r²SCAN run on C [Fd-3m], Wᵢ diffusion, path: the lowest for long-range travel, charge 0 (remark: a rival form or path lies close; this method missed its lab check) finished: ΔP_min, lowest principal value of the transition-state elastic dipole tensor less the orientational average of the ground-state one (P > 0 for expansion) = -30.9 eV, intermediate principal component of the activation elastic dipole, saddle point minus orientation-averaged ground state (positive if it expands the crystal) = 28.2 eV, largest principal value of the saddle-point elastic dipole tensor relative to the orientationally averaged ground-state dipole tensor (positive for lattice expansion) = 29.0 eV
DD-r²SCAN run on quartz (SiO₂) [P3₂21], Re_Si, spin magnetic moments of 2 and 1 μB in charge states +1 and 0, respectively finished: configuration coordinate displacement ΔQ for the +1/0 transition = 4.19 amu^½ Å, largest atomic displacement between the +1 and 0 charge states = 0.44 Å
r²SCAN+rVV10//rev-vdW-DF2 run on loss of one N atom from adsorbed NBN to the Rh(111) surface, leaving BN* and N* (remark: not checked against measurements; the slab's lower magnetic state isn't used) finished: reaction energy E_rxn, non-interacting separate adsorbates = -0.40 eV
r²SCAN ΔSCF on r²SCAN+rVV10 geometries run on bare (111)-oriented iridium surface, C atom (bonded to 3 H and Al, and to Ir of the surface) of intact adsorbed AlMe2Cl, surface coverage 0.98 nm⁻² (remark: not checked against measurements; partly dissociated, with a bond stretched by over 18%) finished: C 1s core-level shift with respect to C bound to 3 H and Al in gaseous dimethylaluminum chloride, after addition of the adsorbate-free surface work function = -0.78 eV, initial-state part of the C 1s shift (relative to C bonded to 3 H and Al in gaseous AlMe2Cl, after adding the adsorbate-free surface's work function) = 2.21 eV, final-state (screening) part of the C 1s shift (relative to C bonded to 3 H and Al in gaseous AlMe2Cl, after adding the adsorbate-free surface's work function) = -2.99 eV
r²SCAN on r²SCAN+rVV10 geometries run on bare RuAl (110) substrate, N atom (bonded to 2 C and Zr; N-C 1.45 Å, N-Zr 2.12 Å) of intact adsorbed Zr(NMe2)4, surface coverage 1.00 nm⁻² finished: Bader effective charge of nitrogen in the ground state = -1.26 e
r²SCAN-D4//ωB97X-D3(BJ) run on GaF(OH)⁻ + F dissociation channel of electron attachment to an isolated GaF₂(OH) molecule (remark: not checked against measurements) finished: thermochemical threshold Eth(0 K) = 2.76 eV
RPBE run on AlB₂ [P6/mmm] (remark: not checked against measurements) finished: ħ²ω_p² (Drude, E ∥ a) = 69.4 eV², (ħω_p,c)² = 106 eV²
LC-ωPBE-D3(BJ)/SMD//B3LYP-D4 run on reaction of SiF(OSiH₃)₃ with NH₃ in water to give SiF(NH₂)(OSiH₃)₂ and SiH₃(OH), 1 M undissociated species in pure water, implicit solvent only (remark: checked against only a few measurements) finished: G(products) − G(reactants) at 25 °C = 42.5 kJ mol⁻¹
rev-vdW-DF2 run on the reaction CCHCHCHCHC* → CCHCHCCHC* + H* on Ru(0001) (remark: this method missed its lab check) finished: forward barrier Ea,fwd, referenced to the adsorbed reactant = 0.53 eV
PBEsol on HSE06 geometries run on zincite (ZnO), Mn_Zn, charge +2, spin 3/2, about Cs symmetry, nucleus: O with 1 Mn at 1.82 Å and 3 Zn at 2.04 to 2.12 Å, 1.82 Å from the atom with the most spin, mean of 2 alike finished: ¹⁷O isotropic hyperfine coupling constant = -12.0 MHz, axial component of the ¹⁷O hyperfine tensor, (A∥ − A_iso)/2 = -3.94 MHz, ¹⁷O nuclear quadrupole coupling e²Qq/h = -1.59 MHz, Voronoi spin population of the atom = 0.094 electrons
rev-vdW-DF2 with HSE06 band edges run on tetragonal TiBaO₃ [P4mm], Zn_Ti, using elemental reference phases for the atomic chemical potentials (remark: the perfect host is probably unstable at 0 K; not checked against measurements) finished: formation energy ΔEf with the Fermi level at the center of the bandgap = 6.45 eV, energetically most favorable charge state, Fermi level halfway between VBM and CBM = -2 e
ωB97M-V/SMD//B3LYP-D4 with no outer waters run on aqueous-phase conversion of [Al(H₂O)₆]³⁺ to [Al(C₄H₂O₄)(H₂O)₄]⁺ by uptake of C₄H₂O₄²⁻ and loss of 2 H₂O, ligand, in any protonation state: maleate (remark: this method missed its lab check; the method's mean absolute error on like measurements is 8.1 log units) finished: decadic logarithm of the complexation constant at 25 °C = 21.6, standard reaction Gibbs energy at 25 °C = -123.1 kJ mol⁻¹